{"compound": "Cd2I3Cl", "space_group": "No. 166", "method": "r²SCAN+D3(BJ)", "formation energy [eV/atom]": -1.04}
{"compound": "Ge5STe4", "space_group": "No. 8", "method": "PET-MAD-S 1.6 (machine-learned potential)", "formation energy [eV/atom]": -0.06}
{"compound": "SrHfTe6", "space_group": "No. 38", "method": "LDA+SOC", "remark": "doubtful: it includes the strain energy of another functional's geometry", "formation energy [eV/atom]": -0.65}
{"compound": "Ge3Si5", "space_group": "No. 8", "method": "DFT (PBEsol)", "formation energy [eV/atom]": 0.01}
{"compound": "InAuS3", "space_group": "Cc", "method": "DFT (PBE)", "remark": "doubtful: it includes the strain energy of another functional's geometry", "formation energy [eV/atom]": -0.22}
{"compound": "lacunar spinel GaNb4Se8", "method": "DFT-LDA", "remark": "doubtful: it includes the strain energy of another functional's geometry", "formation energy [eV/atom]": -0.86}
{"compound": "antifluorite K2Te", "method": "DFT (PBE)", "formation energy [eV/atom]": -1.03}
{"compound": "HfZrO4", "space_group": "No. 4", "method": "WC", "remark": "doubtful: it includes the strain energy of another functional's geometry", "formation energy [eV/atom]": -3.67}
{"compound": "BiSbS3", "space_group": "No. 12", "system": "sheet, thickness 1 layer", "method": "PET-OMAD-S+D3(BJ) (machine-learned potential)", "formation energy [eV/atom]": -0.35}
{"compound": "CdNiTiTe4", "space_group": "No. 160", "method": "SevenNet-0 (machine-learned potential)", "remark": "doubtful: it includes the strain energy of another functional's geometry", "formation energy [eV/atom]": -0.36}
{"compound": "Hf4ZrTi3S16", "space_group": "No. 164", "method": "MACE-MPA-0+D3(BJ) (machine-learned potential)", "formation energy [eV/atom]": -1.56}
{"compound": "HfZrN2", "space_group": "No. 187", "method": "DFT (PBEsol)", "formation energy [eV/atom]": -1.93}
{"compound": "FeTi2S4", "space_group": "No. 12", "method": "MACE-MPA-0 (machine-learned potential)", "formation energy [eV/atom]": -1.13}
{"compound": "AgBiCr2O8", "space_group": "No. 82", "method": "DFT (PBEsol)", "formation energy [eV/atom]": -1.46}
{"compound": "Ta3NbC4", "space_group": "Pm-3m", "method": "DFT (PBEsol)", "formation energy [eV/atom]": -0.67}
{"compound": "Al3Ga5As8", "space_group": "Cm", "method": "DFT-LDA", "formation energy [eV/atom]": -0.39}